We ran SG4 on BaH4O2Br2 (C2/m) and found that its average volume per atom is 24 A^3/atom.

When SnHg5S6 (P2/m) is calculated with HSE06 hybrid DFT, the calculated bandgap is 0.0 eV.

When Co2Ni2AlSn (Pmc21) is calculated with PET-OMat-S (machine-learned potential), the Hill shear modulus is 51.73 GPa, the Hill-averaged Young's modulus is 139.6 GPa, the polycrystalline Poisson's ratio ν (Hill average) is 0.350, the longitudinal sound speed in the polycrystalline material is 5.199 km s⁻¹, the polycrystalline transverse sound velocity is 2.500 km s⁻¹ and the Debye temperature derived from elastic moduli is 358.3 K.

When Rh6Pt (C2/m) (+1.6% uniaxial strain along [010]) is calculated with PET-OMat-S (machine-learned potential), the strain energy is 3.088 meV atom⁻¹ and the σ (uniaxial, tension positive) is 4.330 GPa.